First-principles data

PET-MAD-S 1.6 (machine-learned potential) run on YRe2GeC [Cmcm] finished: ΔH_f = -0.38 eV per atom
PET-OMAD-S (machine-learned potential) run on CsNaSe [F-43m] finished: highest zone-center phonon frequency of the computed cell = 112.4 1/cm